DFT results

| Compound | Case | Functional | Remark | Onset of the O K-edge absorption (where the cross-section reaches 0.25 Mb) [eV] | Centroid of the O K-edge absorption (over 528 to 548 eV) [eV] | Peak energy of the O K-edge absorption (1st of 2 peaks) [eV] | Peak energy of the O K-edge absorption (2nd of 2 peaks) [eV] |
|---|---|---|---|---|---|---|---|
| amorphous indium zinc oxide with an atomic In:Zn ratio of 1:1 | O atom (neighbours Zn at 2.00 Å (which has 4 O), Zn at 2.01 Å (4 O), In at 2.09 Å (5 O), In at 2.25 Å (6 O)), quenched, defect-free, sample ID 4, 1 eV broadening applied, energy calibrant: measured ZnO peak | LAK with a full core hole on r²SCAN geometries | such values missed their lab check; a learned potential made the glass | 531.77 | 538.30 | 535.2 | 538.1 |
| amorphous mixed oxide of indium, gallium and zinc in the atomic proportions 1:3:2 | O atom (neighbours Ga at 1.82 Å (which has 4 O), Ga at 1.91 Å (6 O), Zn at 2.00 Å (5 O)), quenched, defect-free, sample ID 1, 1 eV broadening applied, energy calibrant: measured ZnO peak | r²SCAN with a full core hole | such values missed their lab check; a learned potential made the glass | 532.28 | 538.89 | 535.2 | 542.0 |